* Y4PuSe5 (space group Immm): DFT (r2SCAN) mean atomic volume 24.2 Å^3/atom
* CeFe2GeO6 (space group C2/m): r2SCAN+U calculated E_g^dir 1.15 eV